First-principles data

Q: What does MVS give for W2Ca3N6 (I4/mmm, No. 139)?
A: The electronic density of states near the Fermi level (within about 0.4 eV) is 0.074 states/eV per atom.